DFT results

| Compound | Space group | Case | Theory | Remark | Fault energy [mJ/m²] |
|---|---|---|---|---|---|
| ZnO | P63mc | inversion domain boundary of the type IDB* on (10-10), under 2% compressive biaxial strain in the plane | LDA on r2SCAN geometries | not checked against measurements | 222 |